Calculated properties

Within DFT-PBEsol, tetragonal SnPd₂Cu (P4/mmm) (remark: doubtful: the cell and its end members may not have kept one structure) is found to have an excess enthalpy over a mechanical mixture of Pm-3m Pd₃Sn and Pm-3m Cu₃Sn of -43.46 meV per atom.